MgCd3Sn2O6 (Pm), Sb substituting for Sn (site 2 of 2), 1 in 8
functional: r2SCAN+D3(BJ)
lattice constant a: 6.412 Å
b: 3.296 Å
unit-cell parameter c: 8.949 Å
mean dopant-site bond length (CN = 4): 2.073 Å
relative variation of the volume per atom: 1.735 %

monoclinic RbKSe₅ (Cm, no. 8), neutral missing Se atom (v_Se) (5-fold site), 28-atom simulation cell, with respect to the elemental phases
functional: LDA
remark: doubtful: it includes the strain energy of another functional's geometry
formation energy E_f: 0.9 eV